DFT results

[LDA] L12 Sc₃In: density of states within about 0.2 eV of the Fermi energy = 1.758 states/eV per atom, Fermi velocity averaged over the Fermi surface = 1.701 10⁵ m/s, Hill-averaged shear modulus GH = 39.17 GPa, VRH Young's modulus = 99.57 GPa, second-order elastic constant C11 = 112.1 GPa, second-order elastic constant C12 = 52.70 GPa
[r2SCAN] Y₂Co₅Sb₂ [P4/mmm, tetragonal] (remark: doubtful; without LO-TO splitting): highest phonon wavenumber at q = 0 (without LO–TO splitting) = 260 cm^-1